1. Sc3S4 (I4/mmm): r2SCAN theoretical band gap 0.0 eV